{"formula": "fourfold-coordinated F next to Ti in HfO2 at Δμ(O) = −4.5 eV", "xc": "VASP (PBEsol, Makov-Payne)", "depth of the first electron [eV]": 0.927, "relaxation energy of the first electron [eV]": 0.786}